Calculated properties

| Compound | Space group | System | Method | Remark | Result |
|---|---|---|---|---|---|
| Nb3CrC2N2 | Cm | - | LAK | doubtful: it includes the strain energy of another functional's geometry | formation energy -0.47 eV per atom |
| Co2NBr | P-4m2 | - | PET-MAD-S 1.6 (machine-learned potential) | - | volume 13.9 Å³ per atom |
| Mn2Pd | P-3m1 | - | SevenNet-l3i5 (machine-learned potential) | - | formation energy 0.12 eV per atom |
| strontium aluminum tantalate | P4/mmm | - | MACE-MPA-0 (machine-learned potential) | - | volume 12.4 Å³ per atom |
| In2Al5As7 | I-4m2 | - | GGA-PBEsol | - | computed band gap 1.05 eV |
| KMgBi | P4/nmm | - | r2SCAN meta-GGA | - | formation energy -0.63 eV per atom |
| ordered ZnSe0.8Te0.2 | I-4m2 | +1.5% shear deformation between [110] and [001] | GGA-PBEsol | - | computed smallest direct gap 0.976 eV |
| GaAl7As4Sb4 | Cm | ε_biax = +3% in the (100) plane, all other strains zero | GGA-PBEsol | - | mean distance to the nearest neighbour 2.564 Å; shortest distance from As to its first shell of neighbours 2.506 Å; longest distance from As to its first shell of neighbours 2.569 Å |
| Ti4NbN5 | Immm | - | rSCAN | - | computed band gap 0.00 eV |
| NaLi2F3 | I4/mmm | +1% uniaxial strain along [001] | HSE06@PBE | - | computed smallest direct gap 9.461 eV |
| ScAuSi | P-6m2 | ε_biax = -1.5% in the (0001) plane | WC | doubtful: the average over energy may be far from the value at the Fermi level itself, and can even change the other way | density of states within about 0.2 eV of the Fermi level 0.350 states/eV per atom |
| tricobalt tetraselenide | Fd-3m | fixed Co3S4 cell | GGA-PBE | - | mean distance to the nearest neighbour 2.155 Å; mean distance from the Se site to its 4 nearest neighbours 2.227 Å |